{"formula": "FeCaP₂O₇", "sg": "P1̄", "xc": "hybrid DFT (HSE06)", "calculated electronic band gap [eV]": 4.2}
{"formula": "C12H34Cl6O14Tb2", "sg": "P-1", "xc": "hybrid DFT (HSE06)", "remark": "4f levels left out", "calculated electronic band gap [eV]": 6.9}
{"formula": "K5OIBr2", "sg": "Immm", "xc": "hybrid DFT (HSE06)", "calculated electronic band gap [eV]": 2.5}
{"formula": "BiYLaI₂", "sg": "P3m1", "xc": "r2SCAN+rVV10", "calculated electronic band gap [eV]": 0.0}
{"formula": "La₃Se₄O₁₂F", "sg": "P6₃mc", "xc": "hybrid DFT (HSE06)", "calculated electronic band gap [eV]": 5.7}
{"formula": "PtSiSb", "sg": "P2₁/c", "xc": "hybrid DFT (HSE06)", "calculated electronic band gap [eV]": 0.3}
{"formula": "HgCeRbSe₃", "sg": "Cmcm", "xc": "hybrid DFT (HSE06)", "calculated electronic band gap [eV]": 2.3}
{"formula": "InAu₃Pd₁₂", "sg": "P4/mmm", "xc": "DFT (r2SCAN)", "calculated electronic band gap [eV]": 0.0}